DFT results

Q: What does r2SCAN give for interstitial Zn in NiRuS4 [P21/c]?
A: The single-Zn insertion potential is -0.84 V, the relaxation volume Ω_rel of an interstitial zinc atom is 20.0 Å^3 and the net cell magnetic moment change ΔM for one added Zn atom is 2 Bohr magnetons.

Task: estimate the r2SCAN+rVV10 result for AlZn5La2 [#38].
Answer: average volume per atom 20.1 A^3/atom

Task: estimate the r2SCAN+rVV10 result for MnCd3Hg8Te12 [#1].
Answer: compression modulus 43 GPa

Q: What does r2SCAN give for Be2Nb2Ta [#127]?
A: The magnetic moment per atom is 0.00 μB/atom.